| formula | space group | system | method | theoretical smallest direct gap [eV] |
|---|---|---|---|---|
| yttrium orthoaluminate | Imma | -1% biaxial strain in the (001) plane | GGA-PBEsol | 4.302 |
| In3P2As | P3m1 | - | GW (G0W0@PBE) | 0.675 |